Simulation summary

Formula & System & Theory & Remark & Result \\
\hline
CoCp2 adsorbed on bare TiN(100) & coverage 0.86 per nm², intact & r2SCAN+rVV10 & this method missed its lab check & energy of adsorption, negative when adsorption is favorable -0.96 eV \\
HCHO–ScSi(010) adsorption system (scandium/silicon surface termination, Miller indices in the c < a < b setting) & - & rev-vdW-DF2 & this method missed its lab check & Ead (negative = bound) -2.14 eV; reaction energy to form it from the gases CH₄, H₂O and H₂ 0.19 eV \\